First-principles data

r2SCAN meta-GGA gives an extra Ru atom in amorphous Ge2As3Se5 (charge +2, mean over cells' lowest sites) (remark: a learned potential made the glass; the guest binds to a flaw of the glass in some cells) a Ru Bader charge of 0.24 e and a total magnetic moment of 0.0 μ_B.